Q: What does DFT-r2SCAN give for Sc6O in P-31m?
A: The density of states within about 0.2 eV of the Fermi energy is 1.440 states/eV per atom.

Task: estimate the OFR2 result for PtNi<sub>4</sub>Al<sub>5</sub> in P4/mmm.
Answer: atomic volume 12.2 Å³ per atom

Q: What does DFT-HSE06 give for AgSb in I4<sub>1</sub>/amd (remark: doubtful)?
A: The Fermi velocity averaged over the Fermi surface is 8.898 10⁵ m/s.

Task: estimate the rVV10 result for Sb<sub>2</sub>OSTe in C2/m.
Answer: electron band mass 0.35 m_e